Task: estimate the PBE result for CaCoSO in Cmcm, orthorhombic (remark: doubtful).
Answer: spin polarization near EF -33.57 %